Simulation summary

DFT-HSE06 gives a (0 0 1)-oriented surface of Pd1 Sc1 Y1 (Pnma) (16.6 Å thick film) a theoretical band gap of 0.00 eV.
PBEsol+DMFT predicts that TaPd8 (I4/mmm) has a largest lasting moment of a d shell in the paramagnet of 0.027 μB, a largest instantaneous moment of a d shell of 0.726 μB and a mass enhancement of the quasiparticles of 1.052.